Simulation summary

We ran r²SCAN on ScVF6 in Fm-3m (remark: doubtful: the cell and its end members may not have kept one structure) and found that its energy of mixing from VF3 and ScF3 in the Pm-3m structure is 24.56 meV/atom.